[r2SCAN] Ba2GaSbO6 (Fm-3m): maximum oxygen nuclear quadrupole resonance (NQR) frequency = 2.30 MHz
[r2SCAN] Ba2TbSbO6 (Fm-3m): maximum oxygen nuclear quadrupole resonance (NQR) frequency = 1.18 MHz
[r2SCAN] YAg3Ti4O12 (Im-3): maximum titanium nuclear quadrupole resonance (NQR) frequency = 3.15 MHz, O-site V_zz = 2.91 ×10²¹ V/m², O quadrupolar asymmetry parameter η_Q = 0.66, magnitude of the O quadrupole coupling constant = 1.80 MHz, maximum oxygen nuclear quadrupole resonance (NQR) frequency = 0.505 MHz
[r2SCAN] Ba2SmSbO6 (Fm-3m): maximum oxygen nuclear quadrupole resonance (NQR) frequency = 1.11 MHz
[r2SCAN+rVV10] Tl3TaS4 (I-43m): maximum sulfur nuclear quadrupole resonance (NQR) frequency = 2.00 MHz
[r2SCAN] Sr2PdTiO6 (Fm-3m): maximum oxygen nuclear quadrupole resonance (NQR) frequency = 2.27 MHz
[r2SCAN+rVV10] Cs2KGdCl6 (Fm-3m): maximum chlorine nuclear quadrupole resonance (NQR) frequency = 1.59 MHz
[r2SCAN] K2CuRhCl6 (Fm-3m): maximum chlorine nuclear quadrupole resonance (NQR) frequency = 21.2 MHz
[r2SCAN] Ba2LuSbO6 (Fm-3m): maximum oxygen nuclear quadrupole resonance (NQR) frequency = 1.33 MHz
[r2SCAN] Sc8CSe3S3 (R-3m): maximum sulfur nuclear quadrupole resonance (NQR) frequency = 0.690 MHz
[r2SCAN] YFe4As12 (Im-3): maximum arsenic nuclear quadrupole resonance (NQR) frequency = 59.2 MHz
[r2SCAN+U] LiFeCr4O8 (F-43m): maximum chromium nuclear quadrupole resonance (NQR) frequency = 2.17 MHz
[r2SCAN+rVV10] Cs2NaSmCl6 (Fm-3m): maximum chlorine nuclear quadrupole resonance (NQR) frequency = 2.38 MHz
[r2SCAN+rVV10] Cs2NaHoCl6 (Fm-3m): maximum chlorine nuclear quadrupole resonance (NQR) frequency = 3.20 MHz
[r2SCAN] Ba2RhHfO6 (Fm-3m): maximum oxygen nuclear quadrupole resonance (NQR) frequency = 1.48 MHz
[r2SCAN] Ra2RhNbO6 (Fm-3m): maximum oxygen nuclear quadrupole resonance (NQR) frequency = 1.67 MHz
[r2SCAN] Ba2RhCuZn6 (Fm-3m): maximum zinc nuclear quadrupole resonance (NQR) frequency = 10.7 MHz
[r2SCAN] Sr2TiIrO6 (Fm-3m): maximum oxygen nuclear quadrupole resonance (NQR) frequency = 1.50 MHz
[r2SCAN] cubic double perovskite Ba2MgWO6: maximum oxygen nuclear quadrupole resonance (NQR) frequency = 0.283 MHz
[r2SCAN+U] CaCu3Ni4O12 (Im-3): maximum oxygen nuclear quadrupole resonance (NQR) frequency = 2.86 MHz
[r2SCAN] cubic double perovskite Sr2YIrO6: maximum oxygen nuclear quadrupole resonance (NQR) frequency = 1.05 MHz
[r2SCAN+rVV10] Fr2RbSbBr6 (Fm-3m): maximum bromine nuclear quadrupole resonance (NQR) frequency = 77.0 MHz
[r2SCAN] cubic double perovskite Ba2GdNbO6: maximum oxygen nuclear quadrupole resonance (NQR) frequency = 0.261 MHz
[r2SCAN] CaYGa4 (P6/mmm): maximum gallium nuclear quadrupole resonance (NQR) frequency = 5.24 MHz